Simulation summary

1. Pd3Au3Ga2 in P-62m, Zn dopant on a Pd site (Zn_Pd), 1 out of 9: DFT (r2SCAN) near-Fermi-level density of states (DOS, window half-width ≈ 0.4 eV) 0.353 states/eV per atom
2. D022 TaPd3 in I4/mmm, Ca dopant on a Pd site (Ca_Pd) (site 2 of 2), 1 out of 27: DFT (r2SCAN) near-Fermi-level density of states (DOS, window half-width ≈ 0.4 eV) 0.439 states/eV per atom
3. Hf2MoPd in Fm-3m, neutral Pd vacancy defect (Vac_Pd), 32-atom supercell: DFT-PBEsol near-Fermi-level density of states (DOS, window half-width ≈ 0.4 eV) 0.598 states/eV per atom
4. ordered Ge3.5Si1.5C2 in Cm: hybrid DFT (HSE06) near-Fermi-level density of states (DOS, window half-width ≈ 0.4 eV) 0.110 states/eV per atom
5. NbS in P-3m1, B substituting for S, 1 in 18: hybrid DFT (HSE06) near-Fermi-level density of states (DOS, window half-width ≈ 0.4 eV) 0.483 states/eV per atom
6. CrSb3S8 in R-3m, neutral interstitial F atom (F_i), 24-atom supercell: rVV10 near-Fermi-level density of states (DOS, window half-width ≈ 0.4 eV) 0.293 states/eV per atom, spin polarization ratio near the Fermi energy -8.75 %, net μ_spin per cell 2.309 μ_B, largest local spin magnetic moment μ_spin 1.953 μ_B
7. BaSrCaFeO6 in F-43m, neutral Ba self-interstitial (Ba_i), 30-atom supercell: DFT-PBEsol near-Fermi-level density of states (DOS, window half-width ≈ 0.4 eV) 0.320 states/eV per atom, spin polarization ratio near the Fermi energy -25.92 %, net μ_spin per cell 10 μ_B, largest local spin magnetic moment μ_spin 2.163 μ_B
8. AlIn7P2Sb6 in Pm: hybrid DFT (HSE06) near-Fermi-level density of states (DOS, window half-width ≈ 0.4 eV) 0.038 states/eV per atom
9. Ni3Sn in I4/mmm, Bi dopant on a Sn site (Bi_Sn), 1 out of 8: r2SCAN+SOC near-Fermi-level density of states (DOS, window half-width ≈ 0.4 eV) 0.895 states/eV per atom
10. NiPdAl2Pb2 in P-4m2: DFT (LDA) near-Fermi-level density of states (DOS, window half-width ≈ 0.4 eV) 0.344 states/eV per atom
11. quaternary Heusler CrFeCoGa: DFT (r2SCAN) (remark: doubtful) near-Fermi-level density of states (DOS, window half-width ≈ 0.4 eV) 0.480 states/eV per atom, spin polarization ratio near the Fermi energy 64.94 %, largest local spin magnetic moment μ_spin 2.538 μ_B
12. L12 Pt3Ag in Pm-3m, Sr dopant on an Ag site (Sr_Ag), 1 out of 8: DFT (r2SCAN) near-Fermi-level density of states (DOS, window half-width ≈ 0.4 eV) 0.834 states/eV per atom
13. SrLaAuGe in F-43m: HSEsol near-Fermi-level density of states (DOS, window half-width ≈ 0.4 eV) 0.232 states/eV per atom
14. Ge7Si6C3 in R3m: OFR2 near-Fermi-level density of states (DOS, window half-width ≈ 0.4 eV) 0.132 states/eV per atom
15. yttrium hexaboride (YB6) in Pm-3m, P dopant on a B site (P_B), 1 out of 48: DFT (LDA) near-Fermi-level density of states (DOS, window half-width ≈ 0.4 eV) 0.139 states/eV per atom
16. Hf3AlN in Cmcm, F dopant on a N site (F_N), 1 out of 6: GAM near-Fermi-level density of states (DOS, window half-width ≈ 0.4 eV) 0.509 states/eV per atom